First-principles data

At the r2SCAN + transition-state theory with a kT/h prefactor level, a near-interface C dangling bond with three Si neighbours in SiO2 on the polar 4H-SiC surfaces (0.8 Å into the 4H-SiC from interface 2, the C face, (000-1), of 4H-SiC against SiO2, total charge 0, reaction: C• + H2O → C-OH + H) (remark: one path at one site in one model; the released atom ends up bonded, not free; an end point may not be fully relaxed; not checked against measurements) shows a zero-point-corrected log10 of the reverse reaction rate in s⁻¹ at 125 °C of 5.0 and a zero-point-corrected log10 of the reverse reaction rate in s⁻¹ at 400 °C of 8.5.
At the RPBE + transition-state theory with a kT/h prefactor level, a Si dangling bond backed by two O and one Si near the SiO2/Si(001) interface (model 2) (0.9 Å into the amorphous SiO2 from interface 1, total charge 0, reaction: Si-H + HF → Si-F + H2) (remark: one path at one site in one model; not checked against measurements) shows a zero-point-corrected log10 of the reverse reaction rate in s⁻¹ at 125 °C of -21.5 and a zero-point-corrected log10 of the reverse reaction rate in s⁻¹ at 400 °C of -7.2.
At the r2SCAN + transition-state theory with a kT/h prefactor level, a regular Si-Si bond near the SiO2/strained-Si0.75Ge0.25(001) interface (lattice-matched in plane to Si) (1.6 Å into the Si0.75Ge0.25 from interface 1, total charge 0, reaction: Si-Si + HF → Si-F + H-Si) (remark: one path at one site in one model; the products have a lower arrangement; not checked against measurements) shows a zero-point-corrected log10 of the reverse reaction rate in s⁻¹ at 125 °C of -6.4 and a zero-point-corrected log10 of the reverse reaction rate in s⁻¹ at 400 °C of 1.7.